Computed values

wurtzite-stannite copper cadmium germanium sulfide, elements: Cd and Cu | DFT-r2SCAN | energy of the cheapest swap of Cd and Cu 0.37 eV